[r2SCAN+rVV10] Zn-Mo co-doped wurtzite AlN with 12.5% Zn and 4.17% Mo on the cation sites, σ = 0, single SQS configuration, Al40Zn6Mo2N48: N effective coordination number = 3.9, d_mean(N), bond length = 1.898 angstrom
[rev-vdW-DF2] reaction Al(CH3)2Cl* → Al(CH3)2* + Cl* on Al-terminated θ-CuAl2(001) precovered with 6.8 CH3 per nm², supercell area of 1.46 nm² (remark: this method missed its lab check on clean surfaces' barriers; the surface itself rearranges; the layer rearranges into a higher form than its reference, and a lower one may exist; the saddle is mainly another motion than the bond's breaking; it binds differently on the clean surface): change in apparent activation energy relative to the clean surface, both measured from the gas phase = 1.29 eV
[r²SCAN] non-crystalline InGaZnO4 formed by cooling at 3 kelvin per picosecond, O atom (bonded to 2 In and 1 Ga; to 2 In, 1 Ga and 1 Zn without the defect; 2.49 Å from the defect) at an O vacancy (charge +2; the missing O was bonded to 1 In, 2 Ga and 1 Zn; nearest metals In at 2.2 Å, Zn at 2.4 Å, Ga at 2.5 Å, Ga at 2.8 Å and In at 3.1 Å) (remark: not checked against measurements; a learned potential made the glass; without the cell's charged background, about 0.2 eV higher per unit of positive charge; with the core hole its sign may differ): ΔE_B(O 1s, initial state) with respect to the pristine-film O average = 0.24 eV, initial-state ΔBE(O 1s) vs. the same atom without the defect = 0.46 eV
[CCSD(T)//ωB97X-D3(BJ)] gas-phase DEA reaction SbH2Br + e⁻ → SbHBr + H⁻ (remark: not checked against measurements): thermochemical onset at 0 K = 1.96 eV
[harmonic transition-state theory on r2SCAN+rVV10//rev-vdW-DF2] the reaction Ir(EtCp)(CO)* → Ir(EtCp)* + CO* on Ir(111) (remark: the same calculation in rev-vdW-DF2 missed its lab check on barriers): log10(k_f/s⁻¹) at 200 °C = 12.3, log10(k_f/s⁻¹) at 300 °C = 12.3, log10(k_f/s⁻¹) at 400 °C = 12.4, log10 of the backward rate constant in site⁻¹ s⁻¹ at 300 °C and unit coverages = 8.8
[ωB97M-V/SMD//B3LYP-D4 with 12 explicit outer waters plus a DLPNO-CCSD(T) correction found without them] the aqueous equilibrium [In(C2H4NO2)(H2O)4]²⁺ + C2H4NO2⁻ ⇌ [In(C2H4NO2)2(H2O)2]⁺ + 2 H2O, ligand, in any protonation state: glycinate (remark: the same calculation in ωB97M-V/SMD missed its lab check; the method's mean absolute error on like measurements is 2.3 log units): log₁₀ K_bind (25 °C) = 8.5
[transition-state theory on r2SCAN+rVV10] hydroxylated wurtzite ZnO(0001) with 5.6 bridging OH/nm², reaction O-H* + SnMe(NMe2)3 → O-SnMe(NMe2)2* + HNMe2 (first ligand exchange), 1.08 nm² supercell (remark: this method missed its lab check on barriers; the polar slab has an unscreened field): lg(k/s⁻¹), adsorbed state → TS, at 100 °C = 10.2, lg(k/s⁻¹), adsorbed state → TS, at 200 °C = 10.7, lg(k/s⁻¹), adsorbed state → TS, at 300 °C = 11.0, lg(k/s⁻¹), adsorbed state → TS, at 400 °C = 11.3
[PBE0-D3(BJ)//ωB97X-D3(BJ)] gas-phase ion-pair formation e⁻ + GaCl3(PMe3) → GaCl2(PMe3)⁺ + Cl⁻ + e⁻ (remark: not checked against measurements): thermochemical onset at 0 K = 6.87 eV
[rev-vdW-DF2//r2SCAN+rVV10] H-terminated Si(110) except at the reaction site, reaction SiH3Cl(g) → SiH2Cl* + H* (dissociative adsorption) at two bonded surface atoms (bare Si and bare Si), 1.25 nm² supercell (remark: r2SCAN+rVV10 missed its lab check on barriers): activation barrier from the adsorbed state = 0.24 eV, relative energy of the transition state (zero = separated reactants) = -0.17 eV, reverse activation barrier E_a(rev) = 2.03 eV, max(E_j − E_i) over all states i and later states j of the reaction path = 0.24 eV
[r²SCAN] As-doped 3C-SiC (F-43m) with 6.25% of the C sites substituted (3.0×10²¹ cm⁻³), neutral dopants arranged periodically, fixed undoped r2SCAN cell, without spin-orbit interaction (remark: the same calculation in HSE06 missed its lab check): electron optical effective mass = 0.404 m_e, unscreened free-carrier plasma energy = 3.21 eV
[ωB97M-V//ωB97X-D3(BJ)] gas-phase dissociation PCl2(NEtMe) → PCl(NEtMe) + Cl (remark: not checked against measurements): bond dissociation energy at 0 K = 3.57 eV
[B2GP-PLYP-D3(BJ)//ωB97X-D3(BJ)] gaseous AlCl3(PMe3), name: trichloro(trimethylphosphine)aluminium (remark: not checked against measurements; the ion is at best metastable; a dipole-bound anion wouldn't show in this basis): adiabatic electron affinity (AEA) with the anion as a loose complex of fragments = -0.06 eV
[r2SCAN+rVV10] amorphous HfAl2O5, one He atom, at one cell's bottleneck, in a ring of 4 Al and 4 O atoms, centred 1.26 Å from the nearest atom of the undisturbed glass, closest contact He to Al 1.84 Å, at the transition state (remark: a learned potential made the glass; bonds of the glass change): guest harm. vib. freq. (highest, glass fixed) = 950 cm^-1, 2nd highest harmonic frequency of the guest (host atoms fixed) = 500 cm^-1
[r2SCAN+rVV10//rev-vdW-DF2] *AlBrCl → *AlCl + *Br on Al3Ti(110) (Al-terminated) (remark: the same calculation in rev-vdW-DF2 missed its lab check): E_TS − E_IS, with the adsorbed reactant as initial state = 0.32 eV
[transition-state theory on CCSD(T)//ωB97M-V] gas-phase reaction S(OEt)2 → S(OH)(OEt) + C2H4 (remark: not checked against measurements): base-10 logarithm of the high-pressure limiting rate constant (in s⁻¹) at 200 °C = -13.1, base-10 logarithm of the high-pressure limiting rate constant (in s⁻¹) at 300 °C = -8.4, base-10 logarithm of the high-pressure limiting rate constant (in s⁻¹) at 400 °C = -5.0
[HSE] β-Si3N4 [P63/m], C on N's site next to O on N's site, in its lowest form at each charge (remark: the pair may not be bound; the supercell may bias an open shell's anisotropy; not checked against measurements): change in charged-state formation energy at E_F = VBM, q = +1, hydrostatic ΔV/V = -1.5% = 63 meV, change in charged-state formation energy at E_F = VBM, q = +1, hydrostatic ΔV/V = +1.5% = -64 meV, formation enthalpy change of the defect in charge state +1 with -2% equibiaxial strain in the (001) plane, Fermi energy at the valence-band edge = 84 meV, formation enthalpy change of the defect in charge state +1 with +2% equibiaxial strain in the (001) plane, Fermi energy at the valence-band edge = -107 meV, change in defect formation energy at -1% strain under uniaxial stress along [100] for charge state +1, most favorable orientation, Fermi level at the VBM = -5 meV, change in defect formation energy at +1% strain under uniaxial stress along [100] for charge state +1, most favorable orientation, Fermi level at the VBM = -31 meV
[ωB97M-V//ωB97X-D3(BJ)] gas-phase dissociative electron attachment e⁻ + SiF3(acac) → SiF2(acac)⁻ + F, acac: acetylacetonato (remark: not checked against measurements): thermochemical onset at 0 K = 4.67 eV
[GGA-PBEsol] Cu [Fm-3m], step kink (step edge ∥ [1-10]) on the (110) surface, unreconstructed, from vicinal (15 17 -3), kink spacing 7.6 Å, terrace width 9.5 Å, averaged over Cu atoms with coordination number 7 (cutoff 3.03 Å): displacement Δz from the ideal bulk site along the outward normal of the vicinal surface = -0.11 angstrom, mean signed deviation of bond lengths from their bulk values = -1.9 %, centre of gravity of the occupied d states referenced to the Fermi energy = -2.41 eV
[rev-vdW-DF2] Ru(EtCp)2 adsorbed on Ru(10-15): adsorption zero-point energy difference, adsorbed minus free state = -0.26 eV, Bader charge on the adsorbate (net) = -0.53 e, work function shift on adsorption at 1 adsorbate per 1.69 nm² = -1.12 eV, top harmonic vibrational frequency of the adsorbed species = 3144 cm^-1
[r2SCAN-D4//ωB97X-D3(BJ)] gas-phase ion-pair formation e⁻ + PH(OMe) → P(OMe)⁺ + H⁻ + e⁻ (remark: not checked against measurements): thermochemical onset at 0 K = 10.43 eV
[RPBE//rev-vdW-DF2] reaction Al(acac)(CH3)2* → Al(CH3)2* + acac* on Rh(111), acac: acetylacetonate (remark: a bond is so stretched that an adsorbate may be little more than its pieces; the reactant is unbound in this method, so this means little): E_TS − E_IS, with the adsorbed reactant as initial state = 0.84 eV
[r2SCAN with HSE06 band edges] cubic BAs [F-43m], interstitial Fe, with the pure elements as reservoirs (remark: a lower state may be missing; not checked against measurements): E_form (E_F at midgap) = 3.25 eV, most stable charge state with the Fermi level at midgap = 0.00 e
[r2SCAN+rVV10] (001)-oriented surface of P21/c monoclinic Hf0.5Zr0.5O2, bare, lowest termination found (remark: not checked against measurements): surface energy = 1.85 J/m²
[ωB97M-V//r2SCAN+rVV10] amorphous Al2O3 with 7.2 OH per nm², carrying the product of O-H* + MoOCl4 → O-MoOCl3* + HCl, H2 adsorbed, 1.11 nm² cell (remark: not checked against measurements; one patch of a glass that a learned potential made; the slab has a lower form): energy of molecular adsorption, with negative values meaning bound = -0.15 eV